First-principles data

Ag2Cr2MnSe6(13-1) surface in C2/m, terminated by AgSe3 over MnCr2 / r2SCAN meta-GGA / surface energy: 0.3 J/m2
YZn3 in Pnma, (100) surface, ending in Zn over Zn / r2SCAN meta-GGA / surface energy: 1.4 J/m2
molybdenum sulfoselenide(0001) surface in P-3m1, terminated by S over Mo / r2SCAN+rVV10 / surface energy: 0.2 J/m2
BaO12Sc2Se4(001) surface in P-1, terminated by a half layer of BaSc over 2 O / r2SCAN meta-GGA / surface energy: 0.7 J/m2
Ba2InSn in P21/m, (001) surface, ending in Ba over Sn / r2SCAN meta-GGA / surface energy: 0.6 J/m2
Mn3Sn2(101) surface in Pnma, terminated by Sn over 2 Mn / r2SCAN meta-GGA / surface energy: 1.0 J/m2
AuCaGa(100) surface in Pnma, terminated by Ca over Ga / r2SCAN meta-GGA / surface energy: 1.0 J/m2
Na2Cu(SO4)2·2H2O in P21/c, (100) surface, ending in half a plane of CuO2 over H / r2SCAN meta-GGA / surface energy: 0.5 J/m2
BaOSnSr2(001) surface in P4/mmm, terminated by a half layer of Sr2O over BaSn / r2SCAN+rVV10 / surface energy: 0.9 J/m2
Eu2W3O12 in C2/c, (001) surface, ending in O over WO / r2SCAN meta-GGA / surface energy: 0.7 J/m2
AgLa2OP2(40-3) surface in C2/m, terminated by P over O / r2SCAN meta-GGA / surface energy: 0.7 J/m2
Nb4O5 in P42/nmc, (201) surface, ending in 2 O over O, 2 O and Nb / r2SCAN meta-GGA / surface energy: 1.5 J/m2
2H-silver iron oxide(10-10) surface in P6_3/mmc, terminated by AgO2 over 2 Fe / r2SCAN+U / surface energy: 0.8 J/m2
H3KO8S2(011) surface in P2_1/c, terminated by 2 O over H / r2SCAN meta-GGA / surface energy: 0.2 J/m2
F9Fe2Sc(01-11) surface in P-3m1, terminated by a half layer of F over Fe2ScF6 / r2SCAN+U / surface energy: 0.7 J/m2
CoMoTeO6 in P21212, (001) surface, ending in 2 O over Mo / r2SCAN+U+rVV10 / surface energy: 0.3 J/m2
Mg5Pd2(10-10) surface in P6_3/mmc, terminated by a half layer of Mg over Mg / r2SCAN meta-GGA / surface energy: 1.0 J/m2
Mo2RuTi2(110) surface in I4/mmm, terminated by Mo2RuTi2 over Mo2RuTi2 / r2SCAN meta-GGA / surface energy: 2.7 J/m2
Ba2LiN(001) surface in P4_2/nmc, terminated by Li over Ba / r2SCAN+rVV10 / surface energy: 0.4 J/m2
hcp elemental thallium(10-11) surface, terminated by Tl over Tl / r2SCAN meta-GGA / surface energy: 0.4 J/m2 [expt.: Tl (phase not stated): mean surface energy 0.56 J/m² (553 K)]
AsBaCu(0001) surface in P6_3/mmc, terminated by a half layer of Ba over CuAs / r2SCAN+rVV10 / surface energy: 1.1 J/m2
α-YDS(01-1) surface, terminated by 3 O over O / r2SCAN meta-GGA / surface energy: 1.1 J/m2
A15 niobium stannide(100) surface in Pm-3n, terminated by a half layer of Nb over Nb2Sn / r2SCAN meta-GGA / surface energy: 2.0 J/m2
Ni2Ge3O8 in C2/m, (110) surface, ending in O over O and Ni / r2SCAN+U / surface energy: 1.4 J/m2
CaLaSn(103) surface in I4/mmm, terminated by a half layer of Ca over La / r2SCAN meta-GGA / surface energy: 1.0 J/m2
itsiite (B2Ba2CaO14Si4), (101) facet, terminated by SiO over O / r2SCAN meta-GGA / surface energy: 1.1 J/m2
AlC3Y3(210) surface in Pmma, terminated by AlC3Y3 over AlC3Y3 / r2SCAN+rVV10 / surface energy: 1.2 J/m2
NiAs-type chromium monoselenide(10-10) surface, terminated by Se over 2 Cr / r2SCAN meta-GGA / surface energy: 0.6 J/m2
CoF9Ga2(100) surface in C2/m, terminated by a half layer of F over Ga / r2SCAN+U / surface energy: 0.5 J/m2
orpiment (diarsenic trisulfide) in P2_1/c, (010) facet, terminated by S over S and As / r2SCAN+rVV10 / surface energy: 0.2 J/m2
Fe3Hf2Mn(01-12) surface in R-3m, terminated by a half layer of MnFe over Hf / r2SCAN meta-GGA / surface energy: 2.6 J/m2
AgAsO5Ti(100) surface in C2/c, terminated by O over O and AgTiOAs / r2SCAN meta-GGA / surface energy: 0.5 J/m2